First-principles data

We ran r2SCAN on HSE06 geometries on a pair made of a Ti-on-Si substitution and a N interstitial in 4H-silicon carbide (4H polytype, charge +2, spin 1/2, on the quasi-cubic site of Si, about Cs symmetry, nucleus: C with 4 Si at 1.84 to 1.89 Å, 3.76 Å from the atom with the most spin, mean of 2 alike) (remark: in a test radical the isotropic part was over 25% off the all-electron value) and found that its ¹³C Fermi contact term a is 11.0 MHz and its b(¹³C) (where A∥ = a + 2b) is 2.49 MHz.

We ran r2SCAN on HSE06 geometries on a pair made of a Be substitutional and a N substitutional in diamond (carbon) (charge 0, spin 1/2, about Cs symmetry, nucleus: C with 3 C at 1.49 to 1.51 Å and 1 Be at 1.77 Å, with the most spin) (remark: in a test radical the isotropic part was over 25% off the all-electron value) and found that its ¹³C Fermi contact term a is 87.5 MHz and its b(¹³C) (where A∥ = a + 2b) is 39.1 MHz.